α-cristobalite SiO2(101) with 4.9 single silanols per nm², band of the bend of OH bonded to Si (mixed with the Si-O stretch of OH bonded to Si; the lower in wavenumber of 2 such; one mode per cell) at the reacting site after the step O-Hf(C5H5)(OH)2* + H2O → O-Hf(OH)3* + CpH (earlier: HfCp(NMe2)3 binds at O-H and loses NMe2 as HNMe2, then H2O replaces the grafted group's NMe2 with OH, releasing HNMe2 (twice)), 1.6 nm² cell by rev-vdW-DF2 (remark: not checked against measurements; the product may have lower forms) -> infrared intensity (per cell, field normal to the surface) 19 km/mol
β-Si₃N₄(0001) with 6.0 OH/nm² and 6.0 NH/nm², band of the umbrella of CH3 bonded to N (mixed with the antisymmetric deformation of CH3 bonded to N; 6 modes per cell) at the reacting site after the step O-H* + Hf(NMe2)4 → O-Hf(NMe2)3* + HNMe2, 1.5 nm² per periodic cell by rev-vdW-DF2 (remark: not checked against measurements; the product may have lower forms) -> infrared intensity (per cell, field normal to the surface) 2.8 km/mol
amorphous InGaZnO4 with 6.9 OH per nm², band of the bend of OH bonded to Ga and In (the 2nd highest in wavenumber of 4 such; one mode per cell) at the reacting site after the step O-H* + O-WF5* → (O)2WF4* + HF (earlier: WF6 binds at O-H and loses F as HF), 1.2 nm² cell by r2SCAN+rVV10 (remark: not checked against measurements; one small patch, and a learned potential made the glass; the product may have lower forms) -> infrared intensity (per cell, field normal to the surface) 2.5 km/mol
hydroxylated alpha-Al₂O₃ (0001) carrying 15.3 × 10¹⁴ bridging OH/cm², band of the rock of CH3 bonded to N (mixed with the bend of OH bonded to two Al; the 2nd highest in wavenumber of 3 such; 2 modes per cell) at the reacting site before the step O-H* + O-SiMe2(NMe2)* → (O)2SiMe2* + HNMe2 (earlier: SiMe2(NMe2)2 binds at O-H and loses NMe2 as HNMe2), 1.4 nm² per periodic cell by r2SCAN+rVV10 (remark: not checked against measurements) -> infrared intensity (per cell, field normal to the surface) 2.6 km/mol